Calculations on RP-phase Sr2TiO4 with 2 Hf_Ti per 4 f.u. (lowest-energy configuration found, relaxed to zero stress, space group P21/c) with r²SCAN+rVV10 (remark: not checked against measurements) yield a share of O in the valence band edge of 0.97, a share of Ti in the conduction band edge of 0.74, a share of Hf in the conduction band edge of 0.18 and a share of Sr in the conduction band edge of 0.05.